Calculated properties

We ran r²SCAN+rVV10 with HSE06 band edges on cubic Si (110) covered by tetragonal CuGaSe2 (110) and found that its hole barrier from the film into the substrate is -0.345 eV and its electron barrier from the substrate into the film is -0.0966 eV.